First-principles data

* bare Mo(110) slab, reaction Mo(cht)(CO)3 → Mo(cht)(CO)2* + CO* (Mo(cht)(CO)3 = tricarbonyl(cycloheptatriene)molybdenum) at a full inhibitor layer of bis(dimethylamino)dimethylsilane (bound by SiMe2(NMe2)2 → SiC6H17N2* + ½ H2; 2.0 per nm²), 1.54 nm² cell: r2SCAN+rVV10 (remark: the inhibitors move aside, over an unknown barrier) smaller reactive Mo-C separation at the transition state 1.96 angstrom, longer reacting Mo-C distance at the transition state 3.10 angstrom, reacting Mo–Mo distance in the transition state 3.12 angstrom
* bare W(110) slab, reaction Mo(MeCp)(CO)2(NO) → Mo(MeCp)(CO)(NO)* + CO* (Mo(MeCp)(CO)2(NO) = dicarbonyl(methylcyclopentadienyl)(nitrosyl)molybdenum) at a full inhibitor layer of butanethiol (bound by BuSH → C4H9* + S* + ½ H2; 2.7 per nm²), 1.48 nm² cell: r2SCAN+rVV10 (remark: the inhibitors move aside, over an unknown barrier) transition-state Mo–C distance (reacting atoms) 2.62 angstrom, transition-state C–W distance (reacting atoms) 2.38 angstrom